Computed values

Formula	Space group	System	Functional	Remark	Result
Ti2Ir2In	P4/mbm	-	TM	-	density of states within about 0.4 eV of the Fermi energy 0.654 states/eV per atom
NaAu3ZrTe4	P-43m	neutral Zr antisite on the Na site (ZrNa), cell size N_atoms = 36	DFT-PBEsol	doubtful: the moment doesn't fit the electron count, so bands are partly filled on this k-mesh	computed largest E_g near the Fermi energy 0.556 eV; computed energy gap between occupied and unoccupied states 0.000 eV
NbRuCoAg	Pmmm	Pt substituting for Ru (PtRu), dopant: Pt, 12.5%	DFT (r2SCAN)	-	density of states within about 0.4 eV of the Fermi energy 0.605 states/eV per atom; spin polarization near the Fermi level -7.59 %; net spin magnetic moment per cell 8.36 μB; largest local magnetic moment (spin contribution) 1.602 μB
IrCo5 (010)	Cm	5.1 Å thick film	DFT-PBEsol	-	specific surface energy 3.03 J/m2